Computed values

harmonic transition-state theory on rev-vdW-DF2 gives the O-transfer step from adsorbed MoO₂I to the Mo(110) surface, MoO₂I* → MoOI* + O* (remark: this method missed its lab check on barriers; a bond is so stretched that an adsorbate may be little more than its pieces; the saddle has no imaginary mode on a rigid slab; an earlier saddle may be higher) a log10 of the rate constant of the forward reaction in s⁻¹ at 200 °C of 9.7, a log10 of the rate constant of the forward reaction in s⁻¹ at 300 °C of 10.2 and a log10 of the rate constant of the forward reaction in s⁻¹ at 400 °C of 10.6.
harmonic transition-state theory on RPBE//rev-vdW-DF2 gives the H-transfer step from adsorbed CH₃C(C)CHC(CH)CH₃ to the Ru(101̄5) surface, CH₃C(C)CHC(CH)CH₃* → CH₃C(CH)CHC(C)CH₂* + H* a log10 of the rate constant of the forward reaction in s⁻¹ at 200 °C of 12.2, a log10 of the rate constant of the forward reaction in s⁻¹ at 300 °C of 12.3, a log10 of the rate constant of the forward reaction in s⁻¹ at 400 °C of 12.4 and a log10(k_rev/s⁻¹) at 300 °C, per site at unit coverages of 6.8.
harmonic transition-state theory on optB88-vdW//rev-vdW-DF2 predicts that the F-transfer step from adsorbed CF₃ to the Rh(211) surface, CF₃* → CF₂* + F* (remark: the same calculation in rev-vdW-DF2 missed its lab check on barriers) has a log10 of the rate constant of the forward reaction in s⁻¹ at 200 °C of 10.9, a log10 of the rate constant of the forward reaction in s⁻¹ at 300 °C of 11.2, a log10 of the rate constant of the forward reaction in s⁻¹ at 400 °C of 11.5 and a log10(k_rev/s⁻¹) at 300 °C, per site at unit coverages of 3.8.